First-principles data

| crystal | space group | system | theory | remark | result |
|---|---|---|---|---|---|
| monoclinic HfO2 | P21/c | Pd on Hf's site, charge -1, spin 1/2, about C1 symmetry, nucleus: Pd with 6 O at 1.97 to 2.24 Å, part of the defect and with the most spin | HSE | - | Voronoi spin population of the atom 0.664 electrons; spin-up minus spin-down s occupation in the atom's PAW sphere 0.002 electrons; p-projected spin magnetization within the atom's PAW sphere -0.001 electrons; integrated d spin density inside the atomic PAW sphere 0.656 electrons |
| amorphous Ga-Zn-O with Ga:Zn = 1:5 | - | Zn atom (bonded to 4 O; 3.65 Å from the defect) at an O vacancy (charge +2; the missing O was bonded to 1 Ga and 3 Zn; nearest metals Zn at 2.2 Å, Zn at 2.4 Å, Zn at 2.8 Å, Ga at 2.9 Å and Ga at 3.1 Å) | r²SCAN | not checked against measurements; a learned potential made the glass; includes a lasting rearrangement of the glass; without the cell's charged background, about 0.2 eV higher per unit of positive charge; with the core hole its sign may differ | Zn 1s BE shift (initial state only) vs. mean Zn BE of the defect-free film 0.21 eV; Zn 1s binding energy shift without final-state effects, relative to the same atom in the absence of the defect 0.46 eV |
| c-[C(CH₂CH)CHCHCHCH]* + O* → c-[C(CH₂C)CHCHCHCH]* + OH* on Ir(100) | - | - | harmonic transition-state theory on rev-vdW-DF2 | this method missed its lab check on barriers | 300 °C reverse rate constant per site at unit coverages, log10(k/s⁻¹) 8.5 |
| aqueous Si-O bond cleavage of Si(OH)₃-OAl(OH)₃⁻ (Al silicate cluster model) by OH⁻ | - | plus 3 explicit H2O, etchant conc. 1 M, proceeding associatively | ωB97M-V/SMD//B3LYP-D4 | this method missed its lab check; continuum solvation is poor at so high a charge; includes the metal's uptake of water; the metal may hold too few waters; forms with a further bridge, which can be much lower, were left out | INT2 (adduct) electronic energy relative to infinitely separated reactants -44.5 kJ/mol; E_elec(TS3, Si–O cleavage) − ΣE_elec(isolated reactants) -29.5 kJ/mol |
| amorphous Ga-Zn oxide (Ga:Zn = 2:1) | - | O atom (of a hydroxyl; neighbours Ga at 1.85 Å (which has 4 O), Ga at 1.90 Å (4 O); H at 0.996 Å; 1.0 Å from the defect) at interstitial H (charge -1; as a hydroxyl; nearest metals Ga at 2.4 Å, Ga at 2.4 Å, Ga at 2.6 Å, Ga at 2.9 Å and Ga at 3.0 Å) | r²SCAN | such values missed their lab check; a learned potential made the glass; metals trap two of the electrons; includes a lasting rearrangement of the glass; the sign means little, as η is near 1 | ¹⁷O NMR quadrupolar coupling parameter C_Q 5.94 MHz; EFG asymmetry parameter η 0.79 |
| wurtzite GaN | P6₃mc | S_N–V_Ga center, charge +1, spin 3/2, about C3v symmetry, nucleus: Ga with 4 N at 1.94 to 1.95 Å, 3.49 Å from the atom with the most spin, mean of 3 alike | HSE | the ground state is unsure; the isotropic part lacks core polarization | ⁶⁹Ga isotropic hyperfine coupling -2.32 MHz; anisotropic part (A∥ − a_iso)/2 of the ⁶⁹Ga hyperfine interaction 0.19 MHz |
| Pd₂Si | P-62m | iron diffusion by exchange with a vacancy, substituting for Pd, as a complex with a vacant Pd site | r²SCAN | - | Bader charge of Fe in the lowest-energy configuration 0.64 e; local magnetic moment on Fe in the most stable configuration 2.97 μB; defect relaxation volume in the ground state -7.0 Å³; nearest iron-silicon separation in the lowest-energy state 2.66 Å; nearest iron-palladium separation in the lowest-energy state 2.73 Å |
| NH₂-terminated α-cristobalite SiO₂(101) at 4.9 NH₂ nm⁻² | - | etch step (*O)3Si(NH2) + HCl(g) → (*O)3SiCl + NH3(g) (HCl replacing NH2), 1.63 nm² surface cell | HSE06-D3(BJ)//r2SCAN+rVV10 with a ωB97M-V cluster correction | r2SCAN+rVV10 missed its lab check on barriers; a higher saddle may lie on the way; a lower path may exist; the saddle covers only a later part of the step; the surface is metastable, as it has a lower form | barrier height relative to the separated reactants 0.47 eV |
| MgO | Fm-3m | B on Mg's site next to B on Mg's site, charge +1, spin 1/2, about C2 symmetry, nucleus: Mg with 6 O at 2.00 to 2.15 Å and 1 B at 2.43 Å, 2.43 Å from the atom with the most spin, mean of 2 alike | DD-PBE0 on HSE06 geometries | this charge is never the stable one | ²⁵Mg quadrupolar coupling constant C_Q -5.51 MHz; Voronoi spin population of the atom 0.002 electrons |
| Al vacancy near the pseudomorphic Al₀.₅Ga₀.₅N/GaN(0001) interface | - | 4.1 Å into Al₀.₅Ga₀.₅N from interface 1, Ga-face (0001) GaN against Al₀.₅Ga₀.₅N, site bonded to 4 N | HSE | one site in one model; this method missed its lab check | Fermi contact coupling of 14N at the atom carrying the most spin, charge state -1 17.0 MHz |
| amorphous In-Zn oxide (In:Zn = 1:2) | - | O atom (bonded to 1 In and 3 Zn; 3.16 Å from the defect) at an O vacancy holding two H (charge +2; as one H on metal and a hydroxyl; the missing O was bonded to 2 In and 2 Zn; nearest metals Zn at 1.9 Å, In at 2.4 Å, Zn at 2.7 Å, In at 2.7 Å and Zn at 3.1 Å) | r²SCAN | not checked against measurements; a learned potential made the glass; without the cell's charged background, about 0.2 eV higher per unit of positive charge; with the core hole its sign may differ | O 1s BE shift (initial state only) vs. mean O BE of the defect-free film 0.15 eV; O 1s binding energy shift without final-state effects, relative to the same atom in the absence of the defect 0.10 eV |
| aqueous-phase reaction [Hf(H₃SiO₄)(OH)(H₂O)₅]²⁺ + H₄SiO₄ → [Hf(H₃SiO₄)₂(H₂O)₆]²⁺ | - | ligand, in any protonation state: silicate | ωB97M-V/C-PCM//B3LYP-D4 with no outer waters | not checked against measurements, and ωB97M-V/SMD's mean absolute error on binding constants is 9.3 log units | decadic logarithm of K_eq at 25 °C 3.2 |
| bixbyite In₂O₃ | - | N_O–Ti_In center, charge +3, spin 1/2, on the In site with 6 O at a mean 2.19 Å, about C1 symmetry, nucleus: Ti with 5 O at 1.94 to 2.00 Å and 1 N at 1.97 Å, part of the defect, 1.97 Å from the atom with the most spin | DD-PBE0 on HSE06 geometries | - | Voronoi spin population of the atom -0.023 electrons |
| solid Fe2(C4H8Se2)(CO)6 (C4H8Se2 has SMILES CC(C[Se-])C[Se-]) | - | molecular crystal, orthorhombic, sp. gr. Pnma, 4 f.u. per unit cell | rev-vdW-DF2 | - | intermolecular d_min(Fe···O) 3.68 Å |
| clean GaAs(111)A-(2×2) surface | - | neutral O atom on As's site, 1.66 nm² surface cell | r2SCAN+rVV10 | this method missed its lab check; includes a rearrangement of the surface | segregation energy from the sixth atomic layer to the second atomic layer (a fourfold site), negative if favourable -0.10 eV; segregation energy from the sixth atomic layer to the second atomic layer (a threefold site), negative if favourable -1.14 eV; energy change on moving the atom from the sixth to the fourth layer 0.01 eV |
| Ce-doped polar orthorhombic ZrO₂ (Pca2₁) with Ce on 12.5% of cation sites | - | (111) layer under equibiaxial strain of +2%, one Zr₂₈Ce₄O₆₄ special quasi-random cell, domain-wall-free switching with interchange of spacer and polar sublayers | r2SCAN+rVV10 | - | volume per cation site (TS) 35.54 Å³; calculated E_gap (at the transition state) 2.40 eV |
| Si(001)-(2×1), otherwise clean, 1 subsurface Ge atom under the site | - | reaction SiH3* → SiH2* + H* (decomposition of an adsorbed fragment; the group's H moves to a surface Si atom that is three or more bonds from its site) at the two atoms of one dimer (Si-SiH3 and Si-H), 2.36 nm² surface cell | RPBE//r2SCAN+rVV10 | r2SCAN+rVV10 missed its lab check on barriers; a bare dimer is flat rather than buckled in some state; a spin crossing wasn't calculated; a structure isn't fully relaxed | activation energy barrier (E_a) 1.15 eV; E_a,rev 0.41 eV |
| Ga at an W site in a-W₃₆Si₁₄N₅₀ | - | averaged over the different sites | r²SCAN | not checked against measurements; a learned potential made the glass; the glass settled further at some sites; sites were chosen for an easy hop of the host's atom | jump barrier into an adjacent tungsten vacancy 0.46 eV |
| adlayer of atomic C on Al/Cu-terminated θ-CuAl₂(101) | - | surface cell area 1.41 nm² | rev-vdW-DF2 | the surface itself rearranges; lies above a mixture of thinner and denser layers in rev-vdW-DF2 | work function at a coverage of 2.1 per nm² 4.46 eV; average QTAIM (Bader) charge per adsorbate at 2.1 nm⁻² -2.62 e; work function at a coverage of 4.3 per nm² 4.30 eV; average QTAIM (Bader) charge per adsorbate at 4.3 nm⁻² -2.69 e; work function at a coverage of 6.4 per nm² 4.16 eV; average QTAIM (Bader) charge per adsorbate at 6.4 nm⁻² -2.59 e |
| a-InGaZnO₄ | - | reaction In-O + NH3 → In-NH2 + H-O of one molecule with one In-O bond, mean value for 3 representative bonds | r2SCAN+rVV10 | this method missed its lab check on reaction energies; a learned potential made the glass; the search is unsure in glasses with a metal; at some sites the attacked bond doesn't fully break | ΔE_rxn (vs. free molecule + empty glass, negative = favourable) 1.48 eV |
| TiSi₂ | Cmcm | Bᵢ migration, (010)-plane migration, highest saddle, B onto a Si site with Si pushed out, B neighbouring 3 Si and 3 Ti, Si displaced from lattice positions | r²SCAN | - | QTAIM atomic charge q(B) -1.84 e; volume of the B atom's Bader basin 12.0 Å³ |
| CrO₂Cl₂ + HI → CrO₂ClI + HCl (gas-phase protonolysis) | - | - | CCSD(T)//ωB97X-D3(BJ) | the same calculation in ωB97M-V missed its lab check on activation energies; its basis overbinds saddles with such heavy atoms, so the barrier is probably too low | enthalpic barrier at 298 K from infinitely separated reactants along the singlet reaction path 68.7 kJ/mol |
| baddeleyite (ZrO₂) | - | Ca_Zr–Nb_Zr center, q = -1 | r²SCAN | - | q_Bader(O) for one atom 3.0 Å from the defect center (higher of 2 distinct values at this distance) -1.27 e; Bader atomic charge at a single Zr site (distance to defect centre: 3.1 Å) 2.64 e; Bader atomic charge at a single O site (distance to defect centre: 3.4 Å) -1.36 e; average Bader charge of 2 O atoms 3.8 Å from the defect center -1.35 e; Bader atomic charge at a single O site (distance to defect centre: 4.0 Å) -1.33 e; Bader atomic charge at a single Zr site (distance to defect centre: 4.2 Å) 2.64 e |
| GaSb (F-43m) with Se on 1.56% of the Sb sites (2.7×10²⁰ cm⁻³) | - | periodic array of neutral dopants, at the undoped r2SCAN+rVV10 lattice, no spin-orbit coupling | r²SCAN | not checked against measurements; the sampled k-points may miss some valleys | E_F − E_CBM of the pure host at equal electron concentration with a homogeneous compensating background charge 0.422 eV |